DFT results

At the rev-vdW-DF2 on r2SCAN+rVV10 geometries level, an Zn atom adsorbed on free-standing graphene containing a divacancy with 4 O-for-C substitutions around its edge (remark: not checked against measurements) shows a barrier to pass through the sheet from where it lands of 3.21 eV.
According to RPBE + dilute-defect thermodynamics, osmium on the aluminum site in tetragonal Os-Al compound Os$_2$Al$_3$ [I4/mmm] (Al 4e site) (remark: not checked against measurements; it's magnetic in only some functionals) has an effective formation energy at low temperature (stoichiometric crystal) of 1.86 eV.
According to transition-state theory on RPBE with r2SCAN+rVV10's prefactor, a single Ti adatom on Cu(100) (remark: the same calculation in r2SCAN+rVV10 missed its lab check on barriers; the prefactor is assumed, and may be tenfold off) has a rate per path of exchange with a surface atom (25 °C) of 150 s⁻¹, a rate per path of exchange with a surface atom (100 °C) of 18000 s⁻¹, a rate per path of exchange with a surface atom (250 °C) of 4.3e+06 s⁻¹ and a rate per path of exchange with a surface atom (400 °C) of 8.9e+07 s⁻¹.
According to optB88-vdW//rev-vdW-DF2, monoclinic vanadium diphosphide [C2/m] (remark: not checked against measurements) has a harmonic free energy of formation at 200 °C (from solid V and black phosphorus) of -0.564 eV/atom, a harmonic free energy of formation at 300 °C (from solid V and black phosphorus) of -0.557 eV/atom and a harmonic free energy of formation at 400 °C (from solid V and black phosphorus) of -0.549 eV/atom.
At the a collision-limit estimate on ωB97M(2)//PBE0-D3(BJ) with Lindemann falloff level, the gas-phase reaction NbF4 → NbF3 + F (remark: not checked against measurements; a ground state's spin is unsure) shows a log10 of an upper bound on the rate constant in s⁻¹ (300 °C, in 100 Pa of N2) of -33.1.
According to PBEsol (partly with r2SCAN force constants) + T-matrix and Boltzmann transport, Te on As's site in zinc-blende GaAs [F-43m] (charge +1, no free-carrier scattering, 1e20 defects/cm³) (remark: the same calculation in r2SCAN missed its lab check on dopants that give free carriers; the defect's scattering is probably a little low) has a lattice thermal conductivity at 200 K of 40.3 W/(m K), a lattice thermal conductivity at 400 K of 20.6 W/(m K) and a lattice thermal conductivity at 600 K of 13.6 W/(m K).
According to LAK, orthorhombic TaReSi (tantalum rhenium silicide) [Ima2] (relaxed using the r2SCAN functional, c the shortest axis and b the longest) has a ballistic conductance per area (across the (111) plane) of 0.145 ×10¹⁵ S/m².
At the r2SCAN+rVV10 level, polar o-HfO$_2$ with 6.25% of the cations replaced by Al, placed by filling adjacent cation planes normal to its b axis in turn, and 1.56% of the O sites vacant for compensation (σ = 0, Hf$_{30}$Al$_2$O$_{63}$ cell, uniform +P → tetragonal → −P switching) shows a mean travel of the anions relative to the cations of 0.495 Å and an effective charge of an anion over its travel of -1.93 e.
At the ωB97M-V//ωB97X-D3(BJ) level, gaseous Al(vinyl)3 (name: trivinylaluminium) shows a change in the cation's energy on relaxing from the neutral's geometry of -0.90 eV.
According to HSE06-D3//r2SCAN+rVV10, SiMe3(NMe2) adsorbed on hydroxylated monoclinic HfO2(001), with 7.6 bridging OH per nm² (0.95 intact molecules per nm²) (remark: not checked against measurements) has an adsorption energy (negative if bound) of -1.08 eV.
According to transition-state theory on ωB97M-V//PBE0-D3(BJ), the gas-phase reaction MoO2Br2 + H2 → MoO2HBr + HBr (remark: not checked against measurements) has a log10 of the rate per molecule in s⁻¹ under 100 Pa of the co-reactant (200 °C) of -12.3, a log10 of the rate per molecule in s⁻¹ under 100 Pa of the co-reactant (300 °C) of -9.4 and a log10 of the rate per molecule in s⁻¹ under 100 Pa of the co-reactant (400 °C) of -7.4.
At the rev-vdW-DF2 level, the reaction Al(C2H5)2* → Al(C2H5)* + C2H5* on Al-terminated Al3Ti(110) (remark: this method missed its lab check; no saddle, as the path falls straight to the products; the top lies below the separated reactants or products) shows an energy of the proposed path's top above the adsorbed reactant of 0.00 eV.
At the scalar-relativistic CCSD(T) level, the Ga–Ru pair (neutral atoms, isolated) (lowest-lying state found, classical elastic scattering, repulsive part of the interaction, vs. relative kinetic energy) (remark: not checked against measurements; less sure, as one determinant describes the pair poorly) shows a momentum-transfer cross section (at 100 eV) of 4.23 Å².
At the r2SCAN meta-GGA level, an O atom (of a hydroxyl; neighbours Ga at 1.86 Å (which has 5 O), Ga at 1.95 Å (5 O); H at 0.970 Å; 0.97 Å from the defect) at interstitial H (charge +1; as a hydroxyl; nearest metals Ga at 2.3 Å, Ga at 2.3 Å, Ga at 2.8 Å, Ga at 2.8 Å and Ga at 3.2 Å) in amorphous-phase Ga$_2$O$_3$ (remark: such values missed their lab check; a learned potential made the glass; the sign means little, as η is near 1) shows a quadrupole coupling C_Q of ¹⁷O of 6.76 MHz and a field-gradient asymmetry η of 0.85.
According to ωB97M-V//ωB97X-D3(BJ), the gas-phase dissociation PH2(OMe)⁺ → PH(OMe)⁺ + H (remark: not checked against measurements) has a dissociation energy at 0 K of 2.17 eV.
According to r2SCAN+rVV10, BCl3 adsorbed on fluorinated wurtzite ZnO(10-10), with 11.9 F per nm² (coverage 0.75 per nm², reacted: split into BCl2 (on O) and Cl (on Zn), 1 B-Cl bond opened) (remark: not checked against measurements; the surface is metastable, as it has a lower form; other products may be lower) has a reactive adsorption energy from the gas (negative if exothermic) of -2.02 eV.